DFT results

SnPb3 in I-42d by PBEsol+SOC (remark: doubtful: the cell and its end members may not have kept one structure) => mixing energy relative to Sn and Pb in the I41/amd structure 18.52 meV atom⁻¹